compound  symmetry  case  functional  remark  result
the reaction CH3C(O)O* → CH2C(O)O* + H* on Cu(111)  -  -  optB88-vdW//rev-vdW-DF2  the same calculation in rev-vdW-DF2 missed its lab check  energy barrier for the surface reaction from the adsorbed initial state 1.97 eV
silicon (100) surface (2×1) whose dimers each carry one hydrogen atom and one OH group, with all the groups on the same side of the row  -  C atom (in C4F5; bonded to 2 C and F) of reacted hexafluorobutadiene (split into C4F5 (on Si) and F (on Si)), surface coverage 0.85 nm⁻²  r2SCAN ΔSCF on r2SCAN+rVV10 geometries  not checked against measurements; other products may be lower  core-level C 1s binding-energy shift (relative to C bonded to 2 C and F in gaseous C4F6) -2.02 eV; initial-state part of the C 1s shift (relative to C bonded to 2 C and F in gaseous C4F6) -0.43 eV; final-state (screening) part of the C 1s shift (relative to C bonded to 2 C and F in gaseous C4F6) -1.59 eV
InGaZnO4 in the amorphous phase  -  Ga atom (bonded to 4 O; 3.85 Å from the defect) at interstitial H (charge -1; as a hydroxyl; nearest metals In at 2.6 Å, Zn at 2.6 Å, Ga at 2.7 Å, Ga at 2.8 Å and In at 3.0 Å)  r2SCAN  not checked against measurements; a learned potential made the glass; metals trap two of the electrons, and in HSE06 such forms are almost never as stable as charge +1; includes a lasting rearrangement of the glass; without the cell's charged background, about 0.2 eV higher per unit of positive charge; with the core hole its sign may differ  initial-state Ga 1s core-level shift (CLS) from the mean Ga binding energy in the defect-free film 0.27 eV; initial-state Ga 1s core-level shift (CLS) from the same atom's binding energy in the pristine structure 0.54 eV
TaNiAs (tantalum nickel arsenide)  Pnma  r²SCAN geometry, b < a < c setting  HSE06 + Boltzmann transport with a constant mean free path  the same calculation in r2SCAN missed its lab check; a component's sign depends on the scattering that is assumed  ordinary RH at 295 K (H ∥ a, low-field limit, negative if electron-like) 32.2 ×10⁻¹⁰ m³/C; ordinary low-field Hall coefficient RH for B ∥ b at 295 K (negative for electrons) 64.4 ×10⁻¹⁰ m³/C; 295 K low-field ordinary Hall coefficient (B along c, electrons negative, holes positive) 0.904 ×10⁻¹⁰ m³/C; directionally averaged low-field Hall coefficient R0 at T = 295 K 32.5 ×10⁻¹⁰ m³/C
RhSi (rhodium silicide)  Pnma  0.2 at% Rh above stoichiometry  RPBE + transition-state theory with r2SCAN vibrations  the same calculation in r2SCAN missed its lab check on diffusion in compounds; a lower path may exist  diffusion activation energy Q of Rh along [010] for net transport, not tracer diffusion, at 300 °C 0.74 eV; log₁₀ of the b-axis Rh diffusivity for net mass transport (not the tracer diffusivity) in cm²/s at 100 °C -17.1; log₁₀ of the b-axis Rh diffusivity for net mass transport (not the tracer diffusivity) in cm²/s at 300 °C -13.6; log₁₀ of the b-axis Rh diffusivity for net mass transport (not the tracer diffusivity) in cm²/s at 400 °C -12.7
α-cristobalite SiO2(101) with 4.9 single silanols per nm²  -  etch step (*O)3Si(OCH3) + HCl(g) → (*O)2SiCl(OCH3) + *OH (HCl breaking the Si-O back bond), 1.63 nm² cell  HSE06-D3(BJ)//r2SCAN+rVV10 with a CCSD(T) cluster correction  r2SCAN+rVV10 missed its lab check on barriers  activation energy Ea with respect to the adsorbed reactant state 1.71 eV; transition-state energy minus the sum of the isolated reactant energies 1.36 eV; ΔE‡_rev 0.41 eV
Na adatom on a free-standing 1T-HfS2 monolayer containing a single top-layer S vacancy  -  -  RPBE on r2SCAN+rVV10 geometries  not checked against measurements  through-layer migration barrier for an atom landing on the upper face, relative to its landing site 3.25 eV; permeation barrier through the sheet from the lower side, relative to the adsorption site where the atom lands 3.31 eV
the reaction CO2* → CO* + O* on Al/Ni-terminated NiAl(110)  -  -  RPBE//rev-vdW-DF2  not checked against measurements  ΔE_rxn (species adsorbed separately) -0.76 eV